formula  theory  remark  result
melt-quenched amorphous magnesium-copper-gold (70 at.% Mg, 21 at.% Cu and 9 at.% Au)  r2SCAN  a learned potential made the glass; this method failed its lab check  total thermal conductivity (600 K) 22.8 W/(m K)
glassy nickel-silicon-boron (54 at.% Ni, 34 at.% Si and 12 at.% B)  r2SCAN  a learned potential made the glass; this method failed its lab check  total thermal conductivity (100 K) 1.76 W/(m K); total thermal conductivity (150 K) 2.50 W/(m K); total thermal conductivity (200 K) 3.19 W/(m K); total thermal conductivity (250 K) 3.85 W/(m K); total thermal conductivity (400 K) 5.86 W/(m K); total thermal conductivity (500 K) 7.22 W/(m K)
amorphous Pd40Cu20Ni20P20  r2SCAN  a learned potential made the glass; this method failed its lab check  total thermal conductivity (100 K) 2.12 W/(m K); total thermal conductivity (150 K) 3.01 W/(m K); total thermal conductivity (200 K) 3.88 W/(m K); total thermal conductivity (250 K) 4.74 W/(m K); total thermal conductivity (400 K) 7.27 W/(m K); total thermal conductivity (500 K) 8.95 W/(m K)
melt-quenched amorphous molybdenum-silicon-boron (62 at.% Mo, 10 at.% Si and 28 at.% B)  r2SCAN  a learned potential made the glass; this method failed its lab check  total thermal conductivity (600 K) 10.5 W/(m K)
melt-quenched amorphous nickel-titanium-aluminum-phosphorus (44 at.% Ni, 27 at.% Ti, 19 at.% Al and 10 at.% P)  r2SCAN  a learned potential made the glass; some cells are partly ordered; this method failed its lab check  total thermal conductivity (100 K) 1.74 W/(m K); total thermal conductivity (150 K) 2.47 W/(m K); total thermal conductivity (200 K) 3.13 W/(m K); total thermal conductivity (250 K) 3.76 W/(m K); total thermal conductivity (400 K) 5.59 W/(m K); total thermal conductivity (500 K) 6.80 W/(m K)
melt-quenched amorphous tungsten-zirconium-titanium-silicon (61 at.% W, 13 at.% Zr, 9 at.% Ti and 17 at.% Si)  r2SCAN  a learned potential made the glass; this method failed its lab check  total thermal conductivity (100 K) 1.75 W/(m K); total thermal conductivity (150 K) 2.48 W/(m K); total thermal conductivity (200 K) 3.20 W/(m K); total thermal conductivity (250 K) 3.91 W/(m K); total thermal conductivity (400 K) 6.07 W/(m K); total thermal conductivity (500 K) 7.53 W/(m K)
melt-quenched amorphous magnesium-silver-copper (70 at.% Mg, 15 at.% Ag and 15 at.% Cu)  r2SCAN  a learned potential made the glass; this method failed its lab check  total thermal conductivity (600 K) 21.3 W/(m K)
melt-quenched amorphous tungsten-aluminum (76 at.% W and 24 at.% Al)  r2SCAN  a learned potential made the glass; some cells are partly ordered; this method failed its lab check  total thermal conductivity (100 K) 1.85 W/(m K); total thermal conductivity (150 K) 2.62 W/(m K); total thermal conductivity (200 K) 3.36 W/(m K); total thermal conductivity (250 K) 4.10 W/(m K); total thermal conductivity (400 K) 6.30 W/(m K); total thermal conductivity (500 K) 7.78 W/(m K)
melt-quenched amorphous copper-tungsten (67 at.% Cu and 33 at.% W)  r2SCAN  a learned potential made the glass; the alloy has partly unmixed; some cells are partly ordered; this method failed its lab check  total thermal conductivity (100 K) 2.36 W/(m K); total thermal conductivity (150 K) 3.33 W/(m K); total thermal conductivity (200 K) 4.26 W/(m K); total thermal conductivity (250 K) 5.18 W/(m K); total thermal conductivity (400 K) 7.99 W/(m K); total thermal conductivity (500 K) 9.91 W/(m K)
melt-quenched amorphous copper-palladium-zirconium-boron (59 at.% Cu, 13 at.% Pd, 7 at.% Zr and 21 at.% B)  r2SCAN  a learned potential made the glass; this method failed its lab check  total thermal conductivity (100 K) 2.16 W/(m K); total thermal conductivity (150 K) 3.04 W/(m K); total thermal conductivity (200 K) 3.86 W/(m K); total thermal conductivity (250 K) 4.67 W/(m K); total thermal conductivity (400 K) 7.07 W/(m K); total thermal conductivity (500 K) 8.68 W/(m K)
glassy W3Si2  r2SCAN  a learned potential made the glass; this method failed its lab check  total thermal conductivity (100 K) 1.65 W/(m K); total thermal conductivity (150 K) 2.33 W/(m K); total thermal conductivity (200 K) 2.99 W/(m K); total thermal conductivity (250 K) 3.63 W/(m K); total thermal conductivity (400 K) 5.60 W/(m K); total thermal conductivity (500 K) 6.94 W/(m K)
melt-quenched amorphous nickel-tungsten-boron (63 at.% Ni, 20 at.% W and 17 at.% B)  r2SCAN  a learned potential made the glass; this method failed its lab check  total thermal conductivity (600 K) 11.2 W/(m K)
melt-quenched amorphous nickel-boron (63 at.% Ni and 37 at.% B)  r2SCAN  a learned potential made the glass; this method failed its lab check  total thermal conductivity (600 K) 10.9 W/(m K)
amorphous Zr68P18Cu14  r2SCAN  a learned potential made the glass; this method failed its lab check  total thermal conductivity (100 K) 1.81 W/(m K); total thermal conductivity (150 K) 2.56 W/(m K); total thermal conductivity (200 K) 3.27 W/(m K); total thermal conductivity (250 K) 3.96 W/(m K); total thermal conductivity (400 K) 6.00 W/(m K); total thermal conductivity (500 K) 7.35 W/(m K)
melt-quenched amorphous Cr2AlC  r2SCAN  a learned potential made the glass; this method failed its lab check  total thermal conductivity (600 K) 7.95 W/(m K)
melt-quenched amorphous titanium-zirconium-copper (70 at.% Ti, 22 at.% Zr and 8 at.% Cu)  r2SCAN  a learned potential made the glass; this method failed its lab check  total thermal conductivity (100 K) 1.87 W/(m K); total thermal conductivity (150 K) 2.63 W/(m K); total thermal conductivity (200 K) 3.33 W/(m K); total thermal conductivity (250 K) 4.03 W/(m K); total thermal conductivity (400 K) 6.10 W/(m K); total thermal conductivity (500 K) 7.51 W/(m K)
amorphous Zr39Cu33Ti28  r2SCAN  a learned potential made the glass; some cells are partly ordered; this method failed its lab check  total thermal conductivity (600 K) 9.57 W/(m K)
melt-quenched amorphous tungsten-boron (79 at.% W and 21 at.% B)  r2SCAN  a learned potential made the glass; this method failed its lab check  total thermal conductivity (100 K) 2.02 W/(m K); total thermal conductivity (150 K) 2.85 W/(m K); total thermal conductivity (200 K) 3.64 W/(m K); total thermal conductivity (250 K) 4.43 W/(m K); total thermal conductivity (400 K) 6.84 W/(m K); total thermal conductivity (500 K) 8.49 W/(m K)
melt-quenched amorphous TaIr  r2SCAN  a learned potential made the glass; some cells are partly ordered; this method failed its lab check  total thermal conductivity (600 K) 7.91 W/(m K)
melt-quenched amorphous MoNi  r2SCAN  a learned potential made the glass; some cells are partly ordered; this method failed its lab check  total thermal conductivity (600 K) 13.8 W/(m K)
melt-quenched amorphous Ta4Si  r2SCAN  a learned potential made the glass; this method failed its lab check  total thermal conductivity (100 K) 1.79 W/(m K); total thermal conductivity (150 K) 2.52 W/(m K); total thermal conductivity (200 K) 3.23 W/(m K); total thermal conductivity (250 K) 3.94 W/(m K); total thermal conductivity (400 K) 6.05 W/(m K); total thermal conductivity (500 K) 7.48 W/(m K)
melt-quenched amorphous Al3W  r2SCAN  a learned potential made the glass; some cells are partly ordered; this method failed its lab check  total thermal conductivity (100 K) 1.22 W/(m K); total thermal conductivity (150 K) 1.74 W/(m K); total thermal conductivity (200 K) 2.23 W/(m K); total thermal conductivity (250 K) 2.71 W/(m K); total thermal conductivity (400 K) 4.18 W/(m K); total thermal conductivity (500 K) 5.16 W/(m K)
melt-quenched amorphous nickel-tantalum-phosphorus (56 at.% Ni, 28 at.% Ta and 16 at.% P)  r2SCAN  a learned potential made the glass; this method failed its lab check  total thermal conductivity (100 K) 1.65 W/(m K); total thermal conductivity (150 K) 2.34 W/(m K); total thermal conductivity (200 K) 3.00 W/(m K); total thermal conductivity (250 K) 3.64 W/(m K); total thermal conductivity (400 K) 5.59 W/(m K); total thermal conductivity (500 K) 6.91 W/(m K)
amorphous Ca68Ti20La12  r2SCAN  a learned potential made the glass; the alloy has partly unmixed; some cells are partly ordered; this method failed its lab check  total thermal conductivity (100 K) 2.00 W/(m K); total thermal conductivity (150 K) 2.87 W/(m K); total thermal conductivity (200 K) 3.72 W/(m K); total thermal conductivity (250 K) 4.57 W/(m K); total thermal conductivity (400 K) 7.12 W/(m K); total thermal conductivity (500 K) 8.80 W/(m K)